We ran LAK on D019 Ti3In [P63/mmc] (remark: doubtful: the average over energy may be far from the value at the Fermi level itself, and can even change the other way) and found that its near-Fermi-level density of states (DOS, window half-width ≈ 0.4 eV) is 1.044 states/eV per atom.
When a neutral vacant niobium site (site 1 of 2) in triclinic Nb2WMoSe8 [P1] (supercell size: 24 atoms) is calculated with HSE06 (remark: doubtful: the cells may differ in a second way, such as a distortion that only some of them made, so their differences needn't come from the stated change), the near-Fermi-level density of states (DOS, window half-width ≈ 0.4 eV) is 0.280 states/eV per atom.
When substitutional lead on the bismuth site in tetragonal Mg2InBi [P4/mmm] (1 out of 8) is calculated with rev-vdW-DF2, the near-Fermi-level density of states (DOS, window half-width ≈ 0.4 eV) is 0.396 states/eV per atom.
When substitutional mercury on the gallium site (3-fold site) in hexagonal Ba5Ga5Sn [P-6m2] (1 out of 20) is calculated with HSE03, the near-Fermi-level density of states (DOS, window half-width ≈ 0.4 eV) is 0.313 states/eV per atom.
We ran HISS on a neutral vacant titanium site (next to 4 C and 2 N) in tetragonal Ti3VC2N2 [P4/mmm] (supercell size: 32 atoms) and found that its near-Fermi-level density of states (DOS, window half-width ≈ 0.4 eV) is 0.287 states/eV per atom.
When H substituting for O in anti-CdI2-type Ti2O [P-3m1] (1 in 9) is calculated with LDA, the near-Fermi-level density of states (DOS, window half-width ≈ 0.4 eV) is 0.532 states/eV per atom.
When orthorhombic La2Hf [Immm] is calculated with r²SCAN, the near-Fermi-level density of states (DOS, window half-width ≈ 0.4 eV) is 1.428 states/eV per atom.
When HfZr3NbN5 [I4mm] is calculated with HSE06 (remark: doubtful), the near-Fermi-level density of states (DOS, window half-width ≈ 0.4 eV) is 0.296 states/eV per atom.
When a neutral vacant palladium site (site 3 of 4) in monoclinic BaPd8P2 [C2/m] (supercell size: 33 atoms) is calculated with EV93, the near-Fermi-level density of states (DOS, window half-width ≈ 0.4 eV) is 0.436 states/eV per atom.
We ran r²SCAN on substitutional arsenic on the phosphorus site (6-fold site) in triclinic ordered InP0.5Sb0.5 [P-1] (1 out of 9) and found that its near-Fermi-level density of states (DOS, window half-width ≈ 0.4 eV) is 0.285 states/eV per atom.
When substitutional zirconium on the tantalum site (site 1 of 2) in trigonal HfTi2TaN4 [P3m1] (16.7% Zr-doped) is calculated with r²SCAN, the near-Fermi-level density of states (DOS, window half-width ≈ 0.4 eV) is 0.359 states/eV per atom.
We ran HSE06 on orthorhombic W7Mo5 [Cmmm] and found that its near-Fermi-level density of states (DOS, window half-width ≈ 0.4 eV) is 0.403 states/eV per atom.